Calculations on Li4SrN2 (R-3m, no. 166) with r2SCAN meta-GGA yield a theoretical E_g of 1.7 eV.
In experiments on CsPrZnTe3 (Cmcm), the band gap is 2.12 eV (orthorhombic, approximate). With HSE06 hybrid DFT, we obtain for CsPrZnTe3 (Cmcm, no. 63) (remark: 4f levels left out) a theoretical E_g of 2.1 eV.